Calculated properties

Task: estimate the r²SCAN result for Sc6Co3AsP2 (C2, #5) (at 5 gigapascals).
Answer: longest distance from Sc to its first shell of neighbours 2.816 Å and change in volume -3.979 %

Q: What does r²SCAN give for ordered Y3Sc0.5In0.5N4 (P2/m, #10) (ε_[100] = -1.6%, uniaxial)?
A: The longest distance from Sc to its first shell of neighbours is 2.344 Å and the mean transverse strain is 0.367 %.

Q: What does r²SCAN give for Y5ScSb6 (C2/m, #12) (under biaxial strain of +1.5% in the (001) plane)?
A: The longest distance from Sc to its first shell of neighbours is 3.035 Å and the strain normal to the (001) plane is -1.361 %.

Q: What does r²SCAN give for ordered Sc3Te0.5Se0.5 (Amm2, #38) (under biaxial strain of +2% in the (001) plane)?
A: The longest distance from Sc to its first shell of neighbours is 3.426 Å and the strain normal to the (001) plane is -1.280 %.

Task: estimate the r²SCAN result for ScRuZn5 (P4/mmm, #123) (+2.4% (001) biaxial strain, out-of-plane dimension fixed) (remark: doubtful).
Answer: longest distance from Sc to its first shell of neighbours 3.142 Å

Q: What does r²SCAN give for Sc2Cu6Ge (C2/m, #12) (ε_[100] = +1.5%, uniaxial)?
A: The longest distance from Sc to its first shell of neighbours is 3.465 Å and the mean transverse strain is -0.459 %.

Q: What does r²SCAN give for ScZr5 (Cm, #8) (at 0.5 gigapascals)?
A: The longest distance from Sc to its first shell of neighbours is 3.286 Å and the change in volume is -0.561 %.

Task: estimate the HSE result for Sc4N2Te3 (Pnma) (+1.5% uniaxial strain along [100]).
Answer: longest distance from Sc to its first shell of neighbours 2.106 Å and mean transverse strain -0.397 %